DFT results

crystal, system, method, remark, result
C substituting for O together with added F near the amorphous SiO2/amorphous InGaZnO4 interface (structural model 2), "a-InGaZnO4 side of interface 1, d = 4.0 Å", HSE06, one site in one model, net spin magnetic moment in charge state +3 0.00 μ_B
"O vacancy with 2 neighboring O replaced by 2 N, near the a-HfO2/a-In2O3 interface", "a-In2O3 side of interface 1, d = 1.3 Å", HSE06, one site in one model, net spin magnetic moment in charge state +4 0.00 μ_B
oxygen vacancy (V_O) close to the interface between amorphous Al2O3 and amorphous SiO2, "a-SiO2 side, 1.7 Å from interface 1, site with 2 Si nearest neighbors", HSE06, one site in one model, net spin magnetic moment in charge state 0 0.00 μ_B; nearest Si–Si spacing across the vacancy for q = 0 2.31 Å
oxygen-vacancy–nitrogen complex near the interface of an amorphous Al2O3 film on amorphous InGaZn4O7, "a-Al2O3 side of interface 1, d = 0.7 Å", HSE06, one site in one model, "net spin magnetic moment in charge state 0 1 μ_B; shortest bond length of the N atom, to Al, charge state 0 1.867 Å; q_IAO(N), charge state 0 -0.88 e; largest atomic Hirshfeld spin population, on N, charge state 0 0.76 μ_B"
Ga dangling bond (backed by three N) with Si in place of the Ga near the interface of Al2O3 on Al0.25Ga0.75N(0001), "Ga-face Al0.25Ga0.75N(0001)/Al2O3, interface no. 1, 0.8 Å on the Al0.25Ga0.75N side", HSE06, one site in one model, "net spin magnetic moment in charge state 0 0.00 μ_B; shortest bond length of the Si atom, to N, charge state 0 1.897 Å; q_IAO(Si), charge state 0 0.73 e"
"Xe-graphene system (single atom, defect-free sheet, no substrate)", transition-state structure for through-plane transport, RPBE-D3(0) on r2SCAN+rVV10 geometries, bonds of the sheet break open; the spin state depends on the k-mesh, total m_spin 0.00 μ_B; size of the largest atomic moment that opposes the main one (in its PAW sphere) 0.19 μB; size of the largest atomic moment (in its PAW sphere) 0.30 μB
molybdenum interstitial embedded in the layer of an unsupported 2H-MoTe2 monolayer, -, HSE06, "such sites, shapes and spins missed their lab check", net spin polarization N_↑ − N_↓ in the +2 charge state 0.0 μ_B; net spin polarization N_↑ − N_↓ in the +1 charge state 1 μ_B
O vacancy with added N near the interface of orthorhombic Hf0.5Zr0.5O2(100) on amorphous SiO2, offset 0.3 Å from interface no. 1 toward the interior of the orthorhombic Hf0.5Zr0.5O2, HSE06, one site in one model, "net spin magnetic moment in charge state +2 1 μ_B; shortest bond length of the N atom, to O, charge state +2 1.329 Å; q_IAO(N), charge state +2 -0.34 e; largest atomic Hirshfeld spin population, on N, charge state +2 0.55 μ_B"
free-standing monolayer phosphorene with an C adatom, -, HSE06, "the same atoms are lower as another defect; such sites, shapes and spins missed their lab check", "net spin polarization N_↑ − N_↓ in the +1 charge state 1 μ_B; nearest-neighbour C–P distance in charge state +1 1.75 Å; perpendicular height of the C atom above the sheet's outermost atomic plane for q = +1 0.00 Å; C Bader charge, charge state +1 -1.95 e; nearest-neighbour C–P distance in charge state 0 1.71 Å; perpendicular height of the C atom above the sheet's outermost atomic plane for q = 0 0.00 Å"
an O vacancy near the interface of amorphous HfO2 on amorphous In3GaZn2O8, "0.1 Å into the amorphous HfO2 from interface 1, at a site bonded to 2 Hf + 1 Zn", HSE06, one site in one model, net spin magnetic moment in charge state +2 0.00 μ_B; nearest Hf–Hf spacing across the vacancy for q = +2 3.54 Å
an O vacancy near the interface of amorphous Al2O3 on amorphous InGa3Zn2O8, "3.0 Å into the amorphous Al2O3 from interface 1, at a site bonded to 3 Al", HSE06, one site in one model, net spin magnetic moment in charge state +2 0.00 μ_B; nearest Al–Al spacing across the vacancy for q = +2 3.20 Å
an O vacancy with added N near the interface of amorphous HfO2 on amorphous InGa3Zn2O8, 0.1 Å into the amorphous HfO2 from interface 2, HSE06, one site in one model, "net spin magnetic moment in charge state +1 0.00 μ_B; shortest bond length of the N atom, to O, charge state +1 1.479 Å; q_IAO(N), charge state +1 -0.78 e"
an N dangling bond (backed by three Ga) near the interface of Al2SiO5 on GaN(0001), "1.2 Å into the GaN from interface 2, the N face, (000-1), of GaN against Al2SiO5", HSE06, one site in one model, "net spin magnetic moment in charge state -1 0.00 μ_B; shortest bond length of the N atom, to Ga, charge state -1 1.851 Å; q_IAO(N), charge state -1 -0.92 e"
H_i near the SiO2/Al0.25Ga0.75N interfaces (polar faces of Al0.25Ga0.75N), "4.8 Å into the Al0.25Ga0.75N from interface 2, the N face, (000-1), of Al0.25Ga0.75N against SiO2, bonded to 1 N at charge +1, bonded to 2 Al + 1 Ga at charge -1", HSE06, one site in one model, "net spin magnetic moment in charge state +1 0.00 μ_B; shortest bond length of the H atom, to N, charge state +1 1.009 Å; q_IAO(H), charge state +1 0.24 e"
copper adatom on a free-standing trigonal-prismatic (2H) MoSe2 monolayer, -, HSE06, "such sites, shapes and spins missed their lab check", "net spin polarization N_↑ − N_↓ in the +1 charge state 0.0 μ_B; nearest-neighbour Cu–Se distance in charge state +1 2.36 Å; perpendicular height of the Cu atom above the sheet's outermost atomic plane for q = +1 1.26 Å; Cu Bader charge, charge state +1 0.49 e; net spin polarization N_↑ − N_↓ in the 0 charge state 1 μ_B; nearest-neighbour Cu–Se distance in charge state 0 2.39 Å"
H interstitial near the interface of SiO2 and Si0.75Ge0.25(001) strained to Si, "Si0.75Ge0.25 side of interface 1 at 8.3 Å, 1 Ge + 1 Si bonded (q = +1) and 1 Si bonded (q = -1)", HSE06, one site in one model, "net spin magnetic moment in charge state -1 0.00 μ_B; shortest bond length of the H atom, to Si, charge state -1 1.657 Å; q_IAO(H), charge state -1 -0.22 e"
Zr on Cl's site in free-standing monolayer ZrNCl (β), -, HSE06, "such sites, shapes and spins missed their lab check", net spin polarization N_↑ − N_↓ in the +2 charge state 1 μ_B
Ag adatom defect on a suspended 1T-SnS2 monolayer, -, HSE06, "such sites, shapes and spins missed their lab check", "net spin polarization N_↑ − N_↓ in the +1 charge state 0.0 μ_B; nearest-neighbour Ag–S distance in charge state +1 2.60 Å; perpendicular height of the Ag atom above the sheet's outermost atomic plane for q = +1 1.57 Å; Ag Bader charge, charge state +1 0.58 e; net spin polarization N_↑ − N_↓ in the 0 charge state 1 μ_B; nearest-neighbour Ag–S distance in charge state 0 2.58 Å"
Cl on N's site in free-standing monolayer h-BN, -, HSE06, "such sites, shapes and spins missed their lab check", "net spin polarization N_↑ − N_↓ in the 0 charge state 0.0 μ_B; nearest-neighbour Cl–B distance in charge state 0 1.81 Å; Cl Bader charge, charge state 0 -0.75 e; net spin polarization N_↑ − N_↓ in the -1 charge state 1 μ_B; nearest-neighbour Cl–B distance in charge state -1 1.85 Å; Cl Bader charge, charge state -1 -0.78 e"
Nb on Pt's site in free-standing monolayer 1T-PtSe2, -, HSE06, "the spin is unsure; may be a broken-symmetry spin state; such sites, shapes and spins missed their lab check", net spin polarization N_↑ − N_↓ in the -1 charge state 0.0 μ_B
a Si dangling bond (backed by three Si) with N in place of the Si near the interface of HfO2 on Si(001), "0.7 Å into the Si from interface 2, the lower (001) face of Si against HfO2", HSE06, one site in one model; its depth differs with its charge, "net spin magnetic moment in charge state -1 1 μ_B; shortest bond length of the N atom, to Si, charge state -1 1.761 Å; q_IAO(N), charge state -1 -1.06 e; largest atomic Hirshfeld spin population, on Si, charge state -1 0.53 μ_B"
one S atom on suspended graphene with a hexagonal hexavacancy whose 6 edge carbons are substituted with N, where the atom lands, RPBE-D3(0) on r2SCAN+rVV10 geometries, the spin state depends on the k-mesh, total m_spin 1.57 μ_B
a Si dangling bond (backed by two Ge and one Si) with added OH near the interface of HfO2/SiO2 on Si0.75Ge0.25(001) strained to Si, "0.6 Å into the Si0.75Ge0.25 from interface 4, the lower (001) face of Si0.75Ge0.25 against SiO2", HSE06, one site in one model, net spin magnetic moment in charge state 0 0.00 μ_B
S vacancy near the a-SiO2/monolayer-MoS2 interface, "z = 1.5 Å into the ML MoS2 from interface 2, site with 3 Mo nearest neighbours", HSE06+D3(BJ), one site in one model; the defect moves or rebonds away from this site; a broken-symmetry spin state, "net spin magnetic moment in charge state -1 1 μ_B; nearest Mo–Mo spacing across the vacancy for q = -1 3.09 Å; largest atomic Hirshfeld spin population, on Mo, charge state -1 0.61 μ_B"
single O vacancy in the near-interface region of an amorphous Al2O3/(-201)-oriented β-Ga2O3 structure, "6.0 Å into the β-Ga2O3 from interface 2, at a site bonded to 4 Ga", HSE06, one site in one model, net spin magnetic moment in charge state +2 0.00 μ_B; nearest Ga–Ga spacing across the vacancy for q = +2 3.34 Å
Si dangling bond (backed by three N) near the interface of SiO2 on Si3N4 (model 2), "a-Si3N4 side of interface 2, d = 2.4 Å", HSE06, one site in one model, "net spin magnetic moment in charge state 0 1 μ_B; shortest bond length of the Si atom, to N, charge state 0 1.762 Å; q_IAO(Si), charge state 0 1.08 e; largest atomic Hirshfeld spin population, on Si, charge state 0 0.64 μ_B"
Ga vacancy near the interface of Al2O3 on GaN(0001), "0.8 Å into the GaN from interface 1 (Ga-face (0001) GaN against Al2O3), site bonded to 3 N + 1 O", HSE06, one site in one model; the defect moves or rebonds away from this site, net spin magnetic moment in charge state +3 0.00 μ_B; nearest N–N spacing across the vacancy for q = +3 1.11 Å
Ga-substitutional Zn in freestanding ML GaSe, -, HSE06, "such sites, shapes and spins missed their lab check", "net spin polarization N_↑ − N_↓ in the +1 charge state 0.0 μ_B; nearest-neighbour Zn–Se distance in charge state +1 2.37 Å; Zn Bader charge, charge state +1 0.79 e; net spin polarization N_↑ − N_↓ in the 0 charge state 1 μ_B; nearest-neighbour Zn–Se distance in charge state 0 2.43 Å; Zn Bader charge, charge state 0 0.65 e"
O vacancy near the SiO2/4H-SiC(11-20) interface, "layer: amorphous SiO2, distance from interface 2: 0.6 Å, bonded atoms: 1 C + 1 Si", HSE06, one site in one model, "net spin magnetic moment in charge state +1 1 μ_B; shortest C-Si distance across the vacancy in charge state +1 3.67 Å; largest atomic Hirshfeld spin population, on C, charge state +1 0.60 μ_B"
an O vacancy with added N near the interface of amorphous Al2O3 on amorphous In3GaZn2O8, 0.6 Å into the amorphous In3GaZn2O8 from interface 2, HSE06, one site in one model, "net spin magnetic moment in charge state -1 0.00 μ_B; shortest bond length of the N atom, to Al, charge state -1 1.797 Å; q_IAO(N), charge state -1 -1.04 e"
In dangling bond (back-bonded to two P and one O) near the Al2O3/In-terminated InP(001) interface, "depth 0.3 Å in InP from interface 2, between its lower cation-terminated (001) face and Al2O3", HSE06, one site in one model; the defect moves or rebonds away from this site, "net spin magnetic moment in charge state +1 0.00 μ_B; shortest bond length of the In atom, to O, charge state +1 2.091 Å; q_IAO(In), charge state +1 0.81 e"
N on As's site in free-standing monolayer arsenene (buckled honeycomb), -, HSE06, "such sites, shapes and spins missed their lab check", "net spin polarization N_↑ − N_↓ in the +1 charge state 1 μ_B; nearest-neighbour N–As distance in charge state +1 1.94 Å; N Bader charge, charge state +1 -1.27 e; net spin polarization N_↑ − N_↓ in the 0 charge state 0.0 μ_B; nearest-neighbour N–As distance in charge state 0 1.95 Å; N Bader charge, charge state 0 -1.36 e"